Simulation summary

| crystal | space group | theory | result |
|---|---|---|---|
| Rb2VS3 (rubidium vanadium sulfide) | No. 12 | r²SCAN+rVV10 | V/N 29.5 Å^3/atom |
| C25H25BrO5 | No. 1 | r²SCAN+rVV10 | V/N 9.8 Å^3/atom |
| NpBr2F | No. 160 | HSE06 | computed smallest valence-to-conduction band separation at the same k-point 3.37 eV |
| Ni4La2Ge3P | No. 115 | r2SCAN | per-atom electron population of the occupied Ge(4s) states 1.4; occupied Ge 4s band centre relative to EF -8.89 eV; per-atom electron population of the occupied Ge(4p) states 3.0; occupied Ge 4p band centre relative to EF -3.13 eV; per-atom electron population of the occupied P(3p) states 3.6; occupied P 3p band centre relative to EF -4.25 eV |
| Y3AsO7 | Cmcm | r2SCAN | energy separation between the two highest valence bands 0.29 eV |
| IrInGe (iridium indium germanide) | No. 129 | r2SCAN | interband contribution to ε2 at 0.5 eV 63; interband contribution to ε2 at 0.75 eV 52; interband contribution to ε2 at 1 eV 31; interband contribution to ε2 at 1.25 eV 19; interband contribution to ε2 at 1.5 eV 12; interband contribution to ε2 at 2 eV 8.0 |
| intermetallic Y5Rh4In | No. 123 | r2SCAN | L* 72; CIELAB a* 5; b* (CIELAB color) 4; C* value in CIELAB color space 6 |
| intermetallic La2MnIn8 | No. 123 | r2SCAN | E_f -0.45 eV per atom |
| Fr2Fe2Cl7 (francium iron chloride) | No. 8 | HSE06 | maximum magnitude of the atomic-sphere moment μ(Fe) 3.93 μ_B; maximum magnitude of the atomic-sphere moment μ(Cl) 0.15 μ_B |
| Ti6CoAs2 (titanium cobalt arsenide) | No. 189 | r2SCAN | V/N 15.5 Å^3/atom |
| intermetallic Mg2Pd2CuZn5 | No. 127 | r2SCAN | spectral width of the indefinite-permittivity range 0.00 eV; average interband dielectric loss factor ε″ over the 800–2500 nm band 66 |
| KHo(SO4)2·H2O | No. 14 | r2SCAN | average volume of potassium atoms by Bader partitioning 20.3 Å^3; average volume of holmium atoms by Bader partitioning 12.6 Å^3; average volume of hydrogen atoms by Bader partitioning 2.0 Å^3; average volume of sulfur atoms by Bader partitioning 3.4 Å^3; average volume of oxygen atoms by Bader partitioning 15.4 Å^3 |
| intermetallic ScAgAuAl | No. 216 | r2SCAN | L* 78; CIELAB a* 0.00; b* (CIELAB color) 10; C* value in CIELAB color space 10 |
| LaYPd4Ga2 | P-6m2 | r2SCAN | incompressibility 103 GPa |
| VNi2Te2Se | No. 11 | r²SCAN+rVV10 | per-atom electron population of the occupied Te(5p) states 4.3; occupied Te 5p band centre relative to EF -3.50 eV; per-atom electron population of the occupied Se(4p) states 4.5; occupied Se 4p band centre relative to EF -3.80 eV |
| intermetallic Ca2LaGa4 | No. 71 | r2SCAN | 3d-projected local density of states at the Fermi level per eV per calcium atom 0.38; 5d-projected local density of states at the Fermi level per eV per lanthanum atom 0.81; 4f-projected local density of states at the Fermi level per eV per lanthanum atom 0.055; 4s-projected local density of states at the Fermi level per eV per gallium atom 0.012; 4p-projected local density of states at the Fermi level per eV per gallium atom 0.43 |